Computed values

Na2BO2(OH) in Pnma by r2SCAN => r2SCAN band gap without spin-orbit coupling 4.60 eV
TaS2Br in Cmcm by r²SCAN+rVV10 => electric field gradient (EFG) Vzz at tantalum nuclei -21.5 ×10²¹ V/m², quadrupole asymmetry parameter for tantalum 0.91, abs(CQ) for Ta 1649 MHz, highest zero-field quadrupole resonance frequency of the Ta nuclei 322 MHz, electric field gradient (EFG) Vzz at sulfur nuclei -3.14 ×10²¹ V/m², quadrupole asymmetry parameter for sulfur 0.66